crystal; space group; functional; calculated least direct gap [eV]; quasiparticle weight at valence top; quasiparticle weight at conduction bottom; calculated band gap with spin-orbit coupling [eV]; calculated least direct gap with spin-orbit coupling [eV]
Bi₂Ge₂S₅; P3̄m1; GW (G0W0@r2SCAN); 1.07; 0.76; 0.78; 0.66; 0.76